First-principles data

P substituting for Se beside an empty Se site in the other Se sublayer of an unsupported 2H-WSe2 monolayer by rev-vdW-DF2 (remark: not checked against measurements) → formation energy when neutral (from black P and solid Se) 3.97 eV
Ni_W defect in a free-standing 2H-WS2 monolayer by r2SCAN+rVV10 (remark: a lower bound, as the guest's own compounds aren't counted; not checked against measurements) → formation energy when neutral (W-rich, with Ni from fcc Ni) 4.44 eV, formation energy when neutral (S-rich, with Ni from fcc Ni) 1.89 eV
free-standing 2H-MoS2 monolayer with an adsorbed Zr atom by HSE06 (remark: the same atoms are lower as another defect; not checked against measurements) → formation energy when neutral (from hcp Zr) 3.20 eV